DFT results

Task: estimate the r2SCAN meta-GGA result for an O atom (bonded to 3 Ga; 3.57 Å from the defect) at an O vacancy (charge +2; the missing O was bonded to 3 Ga; nearest metals Ga at 2.3 Å, Ga at 2.4 Å, Ga at 2.7 Å, Ga at 3.0 Å and Ga at 3.3 Å) in amorphous Ga2O3 (remark: not checked against measurements; a learned potential made the glass; without the cell's charged background, about 0.2 eV higher per unit of positive charge; with the core hole its sign may differ).
Answer: O 1s binding energy shift in the initial-state approximation, relative to the O mean in the pristine film 0.98 eV and initial-state contribution to the O 1s binding energy shift, referenced to the same atom with no defect present 0.13 eV

Task: estimate the scalar-relativistic LDA result for a single gas-phase pair of neutral Cd and Sn atoms (pair energy minus the sum of the isolated-atom energies, lowest state found) (remark: not checked against measurements).
Answer: interatomic potential at 0.35 Å 9030.1 eV, interatomic potential at 0.4 Å 6250.8 eV, interatomic potential at 0.45 Å 4531.8 eV, interatomic potential at 0.5 Å 3376.3 eV, interatomic potential at 0.6 Å 1918.5 eV and interatomic potential at 0.7 Å 1103.5 eV

Task: estimate the B2GP-PLYP-D3(BJ)//ωB97X-D3(BJ) result for dissociative ionization of gaseous InCl2(PH3) into InCl(PH3) + Cl⁺ + 2 e⁻ by electron impact (remark: not checked against measurements).
Answer: minimum energy thermochemically required for the reaction at 0 K 14.90 eV

Task: estimate the RPBE//rev-vdW-DF2 result for the reaction Rh(CH3NC(CH2)NCH3)* → Rh* + CH3NC(CH2)NCH3* on Si-terminated MnP-type RhSi(011) (axes b < a < c) (remark: no saddle was found on the path; the top lies below the separated reactants or products).
Answer: forward barrier on the proposed reaction coordinate, measured from the adsorbed reactant 0.59 eV